Simulation summary

1. low-density a-InGaZnO4 (ρ = 4.75 g/cm³), O atom (bonded to 2 Ga and 1 Zn; 2.99 Å from the defect) at an O vacancy (charge 0; the missing O was bonded to 1 In, 2 Ga and 1 Zn; nearest metals Ga at 1.6 Å, In at 2.1 Å, Ga at 2.2 Å, Zn at 2.5 Å and Ga at 2.9 Å): r²SCAN (remark: not checked against measurements; a learned potential made the glass; with the core hole its sign may differ) initial-state O 1s core-level shift (CLS) from the mean O binding energy in the defect-free film -0.04 eV, initial-state ΔBE(O 1s) vs. the same atom without the defect -0.35 eV